C8H5CuN7O2 (space group P-1)
functional: r²SCAN+rVV10
fully spin-polarised energy range at the top of the valence band: 0.00 eV
E_CBM(opposite spin) − E_CBM: 0.94 eV